Computed values

Task: estimate the SOGGA11 result for RuTlNaF$_6$ in No. 216.
Answer: net spin moment 0.2 μB/atom

Q: What does SevenNet-0 (machine-learned potential) give for Al$_6$Cu$_3$Ag in No. 156?
A: The ΔH$_f$ is -0.1 eV per atom.